First-principles data

With ωB97X-D3(BJ), we obtain for an intermediate of the gas-phase ligand exchange RuHCl(CO)3 + AlH3 → RuH2(CO)3 + AlH2Cl (singlet, with both the old and the new bonds) a r(Ru–Cl) of the scissile bond of 2.53 Å, a Mayer bond order for the ruthenium–chlorine bond that undergoes cleavage in the reaction of 0.48, a r(Al–H) of the scissile bond of 1.81 Å, a Mayer bond order for the aluminum–hydrogen bond that undergoes cleavage in the reaction of 0.35, a Ru-H bond distance (bond that forms during the reaction) of 1.69 Å and a Mayer bond index of the Ru-H bond that the reaction creates of 0.54. Calculations on the TS of the ligand exchange Ru(CH3)2Cl2(g) + Al(CH3)3(g) → Ru(CH3)3Cl(g) + Al(CH3)2Cl(g) (step 2 of 2 along the triplet reaction coordinate) with ωB97X-D3(BJ) yield a r(Ru–Cl) of the scissile bond of 2.67 Å, a Mayer bond order for the ruthenium–chlorine bond that undergoes cleavage in the reaction of 0.37, a r(Al–C) of the scissile bond of 2.15 Å, a Mayer bond order for the aluminum–carbon bond that undergoes cleavage in the reaction of 0.50, a Ru-C bond distance (bond that forms during the reaction) of 2.23 Å and a Mayer bond index of the Ru-C bond that the reaction creates of 0.62. With ωB97X-D3(BJ), we obtain for the TS of the ligand exchange RuCl4(g) + SiH(CH3)3(g) → RuHCl3(g) + SiCl(CH3)3(g) (singlet reaction channel) a breaking ruthenium–chlorine bond distance of 2.24 Å, a MBO(Ru–Cl) for the breaking bond of 0.81, a breaking silicon–hydrogen bond distance of 1.82 Å, a MBO(Si–H) for the breaking bond of 0.28, a forming Ru–H bond length of 1.61 Å and a MBO(Ru···H) for the bond being formed of 0.59.